r²SCAN+rVV10 predicts that monoclinic LaAlTe₂ (Pm, monoclinic) (at T = 300 K) has a lattice thermal conductivity (a) of 5.0 W/(m K), a lattice thermal conductivity (b) of 5.4 W/(m K) and a lattice thermal conductivity (c) of 4.7 W/(m K). r²SCAN+rVV10 gives rhombohedral InSiTe (R3̄m, rhombohedral) (at T = 300 K) a lattice thermal conductivity (a) of 22 W/(m K), a lattice thermal conductivity (b) of 22 W/(m K) and a lattice thermal conductivity (c) of 2.1 W/(m K). DFT-r2SCAN predicts that monoclinic Cd₂P₃Cl (C2/c, monoclinic) (at T = 300 K) has a lattice thermal conductivity (a) of 2.0 W/(m K), a lattice thermal conductivity (b) of 1.4 W/(m K) and a lattice thermal conductivity (c) of 2.2 W/(m K). DFT-r2SCAN predicts that tetragonal Sr₄CaO₅ (I4/m, tetragonal) (at T = 300 K) has a lattice thermal conductivity of 6.4 W/(m K), an isotopically pure lattice thermal conductivity of 6.4 W/(m K), a lattice thermal conductivity in 100 nm grains of 3.3 W/(m K), a lattice thermal diffusivity of 2.9 mm²/s, an isochoric heat capacity of 2.23 MJ/(m³ K) and a heat capacity weighted anharmonic linewidth percent of frequency of 3.6. DFT-r2SCAN predicts that CaMgGeO₄ olivine (at T = 300 K) has a lattice thermal conductivity of 6.8 W/(m K), an isotopically pure lattice thermal conductivity of 6.9 W/(m K), a lattice thermal conductivity in 100 nm grains of 4.4 W/(m K), a lattice thermal diffusivity of 2.8 mm²/s, an isochoric heat capacity of 2.43 MJ/(m³ K) and a heat capacity weighted anharmonic linewidth percent of frequency of 1.6. r²SCAN+rVV10 gives tetragonal Sr₄BiAsO (I4mm, tetragonal) (at T = 300 K) a lattice thermal conductivity (a) of 2.1 W/(m K), a lattice thermal conductivity (b) of 2.1 W/(m K) and a lattice thermal conductivity (c) of 1.5 W/(m K). DFT-r2SCAN predicts that trigonal ZnRu₂O₆ (P321, trigonal) (at T = 300 K) has a lattice thermal conductivity (a) of 10 W/(m K), a lattice thermal conductivity (b) of 10 W/(m K) and a lattice thermal conductivity (c) of 12 W/(m K). DFT-r2SCAN gives Pr3AsS5Cl2 (Cc) (at 300 K) a lattice thermal conductivity (a) of 0.86 W/(m K), a lattice thermal conductivity (b) of 1.1 W/(m K) and a lattice thermal conductivity (c) of 1.4 W/(m K). r²SCAN+rVV10 predicts that orthorhombic germanium diphosphide (GeP₂) (Pbam, orthorhombic) (at T = 300 K) has a lattice thermal conductivity (a) of 8.1 W/(m K), a lattice thermal conductivity (b) of 2.6 W/(m K) and a lattice thermal conductivity (c) of 55 W/(m K). DFT-r2SCAN gives tetragonal LaPaN₂Te (I4mm, tetragonal) (at T = 300 K) a lattice thermal conductivity of 7.9 W/(m K), an isotopically pure lattice thermal conductivity of 8.1 W/(m K), a lattice thermal conductivity in 100 nm grains of 6.2 W/(m K), a lattice thermal diffusivity of 4.7 mm²/s, an isochoric heat capacity of 1.68 MJ/(m³ K) and a heat capacity weighted anharmonic linewidth percent of frequency of 1.3. r²SCAN+rVV10 gives trigonal Cr₂Se₃S (P3m1, trigonal) (at T = 300 K) a lattice thermal conductivity of 28 W/(m K), an isotopically pure lattice thermal conductivity of 30 W/(m K), a lattice thermal conductivity in 100 nm grains of 13 W/(m K), a lattice thermal diffusivity of 14 mm²/s, an isochoric heat capacity of 1.94 MJ/(m³ K) and a heat capacity weighted anharmonic linewidth percent of frequency of 0.62. r²SCAN+rVV10 gives monoclinic P₂Se (P2₁/m, monoclinic) (at T = 300 K) a lattice thermal conductivity (a) of 4.8 W/(m K), a lattice thermal conductivity (b) of 20 W/(m K) and a lattice thermal conductivity (c) of 1.9 W/(m K). r²SCAN+U gives Zn2FeAl3O8 (R-3m) (at 300 K) a lattice thermal conductivity (a) of 24 W/(m K), a lattice thermal conductivity (b) of 24 W/(m K) and a lattice thermal conductivity (c) of 27 W/(m K). DFT-r2SCAN predicts that monoclinic LiSr₂SiO₄F (P2₁/m, monoclinic) (at T = 300 K) has a lattice thermal conductivity of 1.4 W/(m K), an isotopically pure lattice thermal conductivity of 1.4 W/(m K), a lattice thermal conductivity in 100 nm grains of 1.3 W/(m K), a lattice thermal diffusivity of 0.56 mm²/s, an isochoric heat capacity of 2.51 MJ/(m³ K) and a heat capacity weighted anharmonic linewidth percent of frequency of 7.2. DFT-r2SCAN predicts that orthorhombic ZnInON (Pca2₁, orthorhombic) (at T = 300 K) has a lattice thermal conductivity of 25 W/(m K), an isotopically pure lattice thermal conductivity of 26 W/(m K), a lattice thermal conductivity in 100 nm grains of 12 W/(m K), a lattice thermal diffusivity of 10 mm²/s, an isochoric heat capacity of 2.41 MJ/(m³ K) and a heat capacity weighted anharmonic linewidth percent of frequency of 0.80. DFT-r2SCAN gives PrTaO4 (P21/c) (at 600 K) a lattice thermal conductivity (a) of 1.3 W/(m K), a lattice thermal conductivity (b) of 1.8 W/(m K) and a lattice thermal conductivity (c) of 2.5 W/(m K). r²SCAN+rVV10 predicts that tetragonal Mg₂Cd₃TeS₄ (I4̄m2, tetragonal) (at T = 300 K) has a lattice thermal conductivity of 3.7 W/(m K), an isotopically pure lattice thermal conductivity of 3.8 W/(m K), a lattice thermal conductivity in 100 nm grains of 2.5 W/(m K), a lattice thermal diffusivity of 2.5 mm²/s, an isochoric heat capacity of 1.48 MJ/(m³ K) and a heat capacity weighted anharmonic linewidth percent of frequency of 2.0. DFT-r2SCAN predicts that orthorhombic Ca₂MnAlSe₅ (Cmc2₁, orthorhombic) (at T = 300 K) (remark: metallic, and in good metals electrons carry most of the heat; the lattice part leaves out scattering by electrons, so may be too high) has a lattice thermal conductivity (a) of 1.9 W/(m K), a lattice thermal conductivity (b) of 0.62 W/(m K) and a lattice thermal conductivity (c) of 0.76 W/(m K). r²SCAN+rVV10 gives tetragonal CuSbAs₂ (I4̄2d, tetragonal) (at T = 600 K) a lattice thermal conductivity (a) of 4.7 W/(m K), a lattice thermal conductivity (b) of 4.7 W/(m K) and a lattice thermal conductivity (c) of 4.4 W/(m K). DFT-r2SCAN predicts that tetragonal Mg₂HgZnS₄ (I4̄2m, tetragonal) (at T = 300 K) has a lattice thermal conductivity of 4.0 W/(m K), an isotopically pure lattice thermal conductivity of 4.0 W/(m K), a lattice thermal conductivity in 100 nm grains of 2.3 W/(m K), a lattice thermal diffusivity of 2.4 mm²/s, an isochoric heat capacity of 1.65 MJ/(m³ K) and a heat capacity weighted anharmonic linewidth percent of frequency of 2.0. DFT-r2SCAN gives monoclinic BaCu₂F₈ (C2, monoclinic) (at T = 300 K) a lattice thermal conductivity of 0.75 W/(m K), an isotopically pure lattice thermal conductivity of 0.75 W/(m K), a lattice thermal conductivity in 100 nm grains of 0.70 W/(m K), a lattice thermal diffusivity of 0.33 mm²/s, an isochoric heat capacity of 2.31 MJ/(m³ K) and a heat capacity weighted anharmonic linewidth percent of frequency of 7.4. DFT-r2SCAN gives orthorhombic EuHfS₃ (Pnma, orthorhombic) (at T = 600 K) a lattice thermal conductivity of 1.2 W/(m K), an isotopically pure lattice thermal conductivity of 1.2 W/(m K), a lattice thermal conductivity in 100 nm grains of 1.1 W/(m K), a lattice thermal diffusivity of 0.68 mm²/s, an isochoric heat capacity of 1.80 MJ/(m³ K) and a heat capacity weighted anharmonic linewidth percent of frequency of 5.4. r²SCAN+rVV10 gives orthorhombic In₅P₃S₃ (Pmm2, orthorhombic) (at T = 300 K) a lattice thermal conductivity of 5.8 W/(m K), an isotopically pure lattice thermal conductivity of 5.8 W/(m K), a lattice thermal conductivity in 100 nm grains of 3.4 W/(m K), a lattice thermal diffusivity of 4.0 mm²/s, an isochoric heat capacity of 1.43 MJ/(m³ K) and a heat capacity weighted anharmonic linewidth percent of frequency of 1.5. r²SCAN+U predicts that orthorhombic La₂FeSbO₇ (Imma, orthorhombic) (at T = 600 K) has a lattice thermal conductivity (a) of 1.5 W/(m K), a lattice thermal conductivity (b) of 1.9 W/(m K) and a lattice thermal conductivity (c) of 1.7 W/(m K). r²SCAN+rVV10 predicts that trigonal Cd₅Te₄Se (P3m1, trigonal) (at T = 300 K) has a lattice thermal conductivity of 2.9 W/(m K), an isotopically pure lattice thermal conductivity of 2.9 W/(m K), a lattice thermal conductivity in 100 nm grains of 1.7 W/(m K), a lattice thermal diffusivity of 2.4 mm²/s, an isochoric heat capacity of 1.21 MJ/(m³ K) and a heat capacity weighted anharmonic linewidth percent of frequency of 3.2. DFT-r2SCAN predicts that Ca2NH (Fd-3m) (at 600 K) has a lattice thermal conductivity of 4.2 W/(m K), an isotopically pure lattice thermal conductivity of 4.2 W/(m K), a lattice thermal conductivity in 100 nm grains of 3.1 W/(m K), a lattice thermal diffusivity of 1.7 mm²/s, an isochoric heat capacity of 2.40 MJ/(m³ K) and a heat capacity weighted anharmonic linewidth percent of frequency of 5.8. DFT-r2SCAN gives tetragonal Li₂BaSiS₄ (I4̄2m, tetragonal) (at T = 300 K) a lattice thermal conductivity (a) of 3.3 W/(m K), a lattice thermal conductivity (b) of 3.3 W/(m K) and a lattice thermal conductivity (c) of 3.0 W/(m K). DFT-r2SCAN gives tetragonal BeCdGe₂P₄ (I4̄, tetragonal) (at T = 600 K) a lattice thermal conductivity of 9.1 W/(m K), an isotopically pure lattice thermal conductivity of 9.4 W/(m K), a lattice thermal conductivity in 100 nm grains of 3.9 W/(m K), a lattice thermal diffusivity of 4.6 mm²/s, an isochoric heat capacity of 1.99 MJ/(m³ K) and a heat capacity weighted anharmonic linewidth percent of frequency of 1.3. DFT-r2SCAN gives trigonal MgSiTeO₆ (P3̄1c, trigonal) (at T = 300 K) a lattice thermal conductivity (a) of 20 W/(m K), a lattice thermal conductivity (b) of 20 W/(m K) and a lattice thermal conductivity (c) of 7.8 W/(m K). r²SCAN+rVV10 gives tetragonal Na₄SnSe₄ (P4̄2₁c, tetragonal) (at T = 300 K) a lattice thermal conductivity of 0.87 W/(m K), an isotopically pure lattice thermal conductivity of 0.88 W/(m K), a lattice thermal conductivity in 100 nm grains of 0.73 W/(m K), a lattice thermal diffusivity of 0.58 mm²/s, an isochoric heat capacity of 1.50 MJ/(m³ K) and a heat capacity weighted anharmonic linewidth percent of frequency of 4.2. DFT-r2SCAN gives BiZn2ScO6 (R3) (at 600 K) a lattice thermal conductivity (a) of 1.9 W/(m K), a lattice thermal conductivity (b) of 1.9 W/(m K) and a lattice thermal conductivity (c) of 2.0 W/(m K). DFT-r2SCAN predicts that Sr3ZnPdO6 (R-3c) (at 300 K) has a lattice thermal conductivity of 2.5 W/(m K), an isotopically pure lattice thermal conductivity of 2.5 W/(m K), a lattice thermal conductivity in 100 nm grains of 2.1 W/(m K), a lattice thermal diffusivity of 0.98 mm²/s, an isochoric heat capacity of 2.56 MJ/(m³ K) and a heat capacity weighted anharmonic linewidth percent of frequency of 4.5.